Simulation summary

SCAN run on 3C-silicon carbide (F-43m, no. 216), -1.5% axial strain along [001] at fixed cross-section finished: directionally averaged hole effective mass (harmonic mean) = 0.479 mₑ, E(ε) − E(0) = 3.133 meV atom⁻¹, uniaxial stress σ (positive in tension) = -6.248 GPa; vs measured: unstrained SiC (3C, F-43m): hole mass 0.45 m_e
r2SCAN run on GeHfO4 (P2_1, no. 4) (remark: doubtful) finished: directionally averaged hole effective mass (harmonic mean) = 3.024 mₑ
PBE run on Sn3TiMg2O10 (Cm, no. 8) (remark: doubtful) finished: directionally averaged hole effective mass (harmonic mean) = 2.615 mₑ
LDA run on WTiO5 (I4mm, no. 107) (remark: doubtful) finished: directionally averaged hole effective mass (harmonic mean) = 1.384 mₑ
mBJ run on ordered WSe1.5Te0.5 (P3m1, no. 156), pressure: 8 GPa finished: directionally averaged hole effective mass (harmonic mean) = 0.747 mₑ
vdW-DF-cx run on tetragonal YOCl (P4/nmm) finished: directionally averaged hole effective mass (harmonic mean) = 0.962 mₑ
PBE run on ordered Hf0.5Zr0.5O2 (Pc, no. 7), +2.25% biaxial strain in (010), no Poisson relaxation finished: directionally averaged hole effective mass (harmonic mean) = 1.868 mₑ, E(ε) − E(0) = 17.01 meV atom⁻¹, mean biaxial stress (tension positive) = 10.64 GPa
PBEsol run on Zr3GeO8 (P-43m, no. 215) (remark: doubtful) finished: directionally averaged hole effective mass (harmonic mean) = 2.728 mₑ
r2SCAN run on Zn4SSeTe2 (P3m1) finished: directionally averaged hole effective mass (harmonic mean) = 0.302 mₑ
r2SCAN run on NbCu3Se3S (R3m, no. 160), +2% (11-20) biaxial strain finished: directionally averaged hole effective mass (harmonic mean) = 0.670 mₑ, E(ε) − E(0) = 4.236 meV atom⁻¹, mean biaxial stress (tension positive) = 1.490 GPa
LDA run on CsCl-type CsAu (Pm-3m), at 1 GPa finished: directionally averaged hole effective mass (harmonic mean) = 0.159 mₑ
r2SCAN run on rubidium aluminate (RbAlO2) (Fd-3m, no. 227), +3% (110) biaxial strain (remark: doubtful) finished: directionally averaged hole effective mass (harmonic mean) = 1.536 mₑ
revPBE run on PbTiSr2O6 (Fm-3m, no. 225) finished: directionally averaged hole effective mass (harmonic mean) = 1.233 mₑ
PBE run on SnCSiO6 (P2, no. 3) finished: directionally averaged hole effective mass (harmonic mean) = 2.304 mₑ
WC run on Cu3TeS3Cl (R3m, no. 160), +3% biaxial strain in (0001), no Poisson relaxation (remark: doubtful) finished: directionally averaged hole effective mass (harmonic mean) = 0.630 mₑ
PBE run on Bi5SbTe9, sheet (remark: doubtful) finished: directionally averaged hole effective mass (harmonic mean) = 0.628 mₑ
PBEsol run on sodium niobate (NaNbO3) (R3m, no. 160), +1.6% strain applied along the [0001] axis (remark: doubtful) finished: directionally averaged hole effective mass (harmonic mean) = 1.631 mₑ
LDA run on ordered MoTe0.5S1.5 (Cm, no. 8), +1% strain applied along the [001] axis finished: directionally averaged hole effective mass (harmonic mean) = 0.855 mₑ
PBEsol run on GaTlZnO4 (R3m, no. 160), +2% strain applied along the [11-20] axis (remark: doubtful: the gap is so narrow that the bands may be inverted) finished: directionally averaged hole effective mass (harmonic mean) = 1.918 mₑ
PBEsol run on PbNb2O6 (R3), -1% biaxial strain in the (0001) plane finished: directionally averaged hole effective mass (harmonic mean) = 2.030 mₑ
optB88-vdW run on GeSi3C3Sn (C2, no. 5) (remark: doubtful: the k-points may have missed a band edge, or a crossing of bands) finished: directionally averaged hole effective mass (harmonic mean) = 0.569 mₑ
optB86b-vdW run on Zr2SrBaO6 (Amm2, no. 38), strained +3% in shear between [010] and [001] (remark: doubtful) finished: directionally averaged hole effective mass (harmonic mean) = 1.468 mₑ
rev-vdW-DF2 run on ordered Hf0.75Ti0.25S2 (P-3m1, no. 164) finished: directionally averaged hole effective mass (harmonic mean) = 0.835 mₑ
PBE+D3(BJ) run on WSeTe (P6_3mc, no. 186), -1% strain applied along the [11-20] axis finished: directionally averaged hole effective mass (harmonic mean) = 0.988 mₑ, E(ε) − E(0) = 1.163 meV atom⁻¹, uniaxial stress σ (positive in tension) = -1.725 GPa
PBE run on GaScO3 (R32, no. 155) finished: directionally averaged hole effective mass (harmonic mean) = 3.030 mₑ
PBE run on mercuric sulfate (HgSO4) (F-43m, no. 216), pressure: 8 GPa finished: directionally averaged hole effective mass (harmonic mean) = 4.553 mₑ
r2SCAN run on Al2YbYO6 (P-3m1, no. 164), strained +2.4% in shear between [1-100] and [0001] (remark: 4f levels left out) finished: directionally averaged hole effective mass (harmonic mean) = 1.181 mₑ
AM05 run on CaB2SnO6 (R-3, no. 148), pressure: 4 GPa (remark: doubtful) finished: directionally averaged hole effective mass (harmonic mean) = 2.646 mₑ
GFN1-xTB (tight binding) run on ordered Zr0.25Ti0.75O2 (C222, no. 21), +0.5% strain applied along the [010] axis (remark: doubtful) finished: directionally averaged hole effective mass (harmonic mean) = 3.623 mₑ
mBJ run on TaPb2BiO6 (Fm-3m, no. 225) finished: directionally averaged hole effective mass (harmonic mean) = 0.376 mₑ
LAK run on K2SnGeCl6 (Pm) (remark: doubtful) finished: directionally averaged hole effective mass (harmonic mean) = 1.008 mₑ
r2SCAN run on AlScLa2O6 (Fm-3m, no. 225) (remark: doubtful) finished: directionally averaged hole effective mass (harmonic mean) = 1.015 mₑ